{"formula": "tetragonal CrSi2", "sg": "I4/mmm", "experiment": "CrSi2 (hexagonal, P6222): formation enthalpy -100.5 kJ/mol (298 K)", "xc": "DFT (PBEsol)", "E_f [eV/atom]": -0.5}
{"formula": "PbRhO3", "sg": "Fd-3m", "case": "double counting: following, bands: r2scan, kelvin: 600", "xc": "r2SCAN+DMFT at 600 K", "magnetic-ion character at the poorer band edge in DMFT, set to 0 if gapless or if a wide band determines the gap [%]": 0.00}
{"formula": "ScTi3O6", "sg": "P-62m", "xc": "r2SCAN+U", "E_f [eV/atom]": -3.2}
{"formula": "hexagonal La2CuFeO5", "sg": "P-6m2", "xc": "r2SCAN+U", "E_f [eV/atom]": -2.6}